Calculated properties

Q: What does WC give for Sc4Zr2ZnGaC2 (I4/mmm, No. 139) (remark: doubtful: it includes the strain energy of another functional's geometry)?
A: The energy of mixing from Sc2ZrGaC and Sc2ZrZnC in the P4/mmm structure is -12.31 meV/atom.